First-principles data

MgTa3Fe8 (R3m) / EAM (force field) / volume 13 Å³/atom
Ru1 Ta4 W3 (Fmmm) / r2SCAN / density of states within about 0.4 eV of the Fermi level 0.462 states/eV per atom / energy relative to the Pmmm order 0.536 meV/atom